DFT results

We ran PBEsol+DMFT on MgRh2Si (space group Fm-3m) and found that its largest persistent d-electron local moment in the paramagnet is 0.048 Bohr magnetons, its max. d-shell μ$_{inst}$ is 1.090 Bohr magnetons and its mass enhancement factor is 1.075. When Sc$_{2}$S$_{2}$Te (space group Immm) (+4.5% biaxial strain parallel to (100)) is calculated with DFT (r2SCAN) (remark: without LO-TO splitting), the highest-frequency Γ mode without LO–TO splitting is 293 cm^-1. When Cs$_{4}$In$_{4}$PoTe$_{3}$ (space group I4mm) is calculated with DFT-PBEsol, the lowest zone-center optical phonon frequency (negative if imaginary) is -27.04 cm^-1. We ran hybrid DFT (HSE06) on Cu$_{2}$HgSiSe$_{4}$ (space group I-42m) and found that its theoretical energy gap is 1.00 eV. When Zr$_{2}$TiMo$_{3}$N$_{6}$ (space group P312) is calculated with r2SCAN+SOC, the formation enthalpy is -1.04 eV atom⁻¹. When Sc$_{2}$InBN$_{4}$ (space group Pm) is calculated with hybrid DFT (HSE06), the average volume per atom is 12.3 A^3/atom. Measurements on GaN (P63mc) find a band gap of 3.4 eV (bulk). When GaN (space group P4$_{2}$/mnm) is calculated with GW (G0W0 from HSE06), the theoretical minimum direct band gap is 3.575 eV. When Ba2RuRhGe2 (space group P-4m2) is calculated with hybrid DFT (HSE06) (remark: doubtful: it includes the strain energy of another functional's geometry), the formation enthalpy is -0.68 eV atom⁻¹. We ran hybrid DFT (HSE06) on ZrTaC (space group R3m) (remark: without LO-TO splitting) and found that its highest-frequency Γ mode without LO–TO splitting is 655 cm^-1. When Ti$_{2}$AlC (space group R-3m) is calculated with DFT-PBEsol, the in-plane ρ$_{0}$ × λ (⊥ c) is 12.98 10⁻¹⁶ Ω m², the out-of-plane (c-axis) ρλ product is 57.27 10⁻¹⁶ Ω m² and the energy per atom referenced to the P63/mmc structure is 44.97 meV per atom. When HgSiF$_{6}$ (space group R-3) is calculated with PET-MAD-S 1.6 (machine-learned potential), the bulk modulus K is 31 GPa. When Ni$_{2}$AgIn$_{3}$ (space group Cmmm) is calculated with DFT (r2SCAN), the ρ$_{calc}$ is 8.420 g/cm³, the nearest-neighbor distance averaged over all atoms is 2.656 Å, the lattice parameter a is 5.606 Å, the unit-cell parameter b is 9.106 Å, the c is 4.402 Å and the average distance from the Ag site to its 10 nearest neighbors is 2.775 Å. When Sc$_{4}$Co (space group I4/m) ((100) biaxial strain, ε$_{∥}$ = +1%, ε$_{⊥}$ = 0) is calculated with DFT-PBEsol (remark: without LO-TO splitting), the highest-frequency Γ mode without LO–TO splitting is 235 cm^-1. When Sc$_{4}$PSe$_{3}$ (space group Pm-3m) (-1% biaxial strain parallel to (111)) is calculated with WC (remark: doubtful), the electronic density of states near the Fermi level (within about 0.2 eV) is 0.462 states/eV per atom. When In$_{3}$GaN$_{3}$Sb (space group Pmm2) is calculated with optB88-vdW (remark: doubtful: it includes the strain energy of another functional's geometry), the formation enthalpy is 0.08 eV atom⁻¹. When PdO$_{2}$F$_{2}$ (space group P-1) is calculated with hybrid DFT (HSE06), the theoretical energy gap is 2.15 eV. When ScFeGa$_{5}$ (space group P4/mmm) is calculated with vdW-DF-cx, the electronic density of states near the Fermi level (within about 0.2 eV) is 0.444 states/eV per atom. When ordered Rb$_{0.5}$K$_{0.5}$MgSb (space group P4mm) is calculated with DFT-PBEsol, the m$_{e}$* is 0.28 m_0. We ran PET-OMAD-S (machine-learned potential) on SrScAg$_{2}$ (space group P4/mmm) (remark: without LO-TO splitting) and found that its highest-frequency Γ mode without LO–TO splitting is 177 cm^-1. We ran GAM on LiAgIn$_{2}$S$_{4}$ (space group I-4) and found that its formation enthalpy is -0.60 eV atom⁻¹. When AuPd$_{2}$Sn (space group I-4m2) (lattice fixed to that of AuAg$_{2}$Sn) is calculated with HISS+SOC, the theoretical energy gap is 0.00 eV. When ordered SnS$_{1.5}$Te$_{0.5}$ (space group Pmn2$_{1}$) is calculated with OFR2, the electronic density of states near the Fermi level (within about 0.4 eV) is 0.194 states/eV per atom. When TaCu$_{3}$ (space group P6$_{3}$/mmc) is calculated with hybrid DFT (HSE06) (remark: doubtful: it includes the strain energy of another functional's geometry), the formation enthalpy is 0.26 eV atom⁻¹. When Nb$_{3}$Ta$_{2}$Mo (space group Amm2) is calculated with DFT-PBEsol, the bulk modulus K is 204 GPa.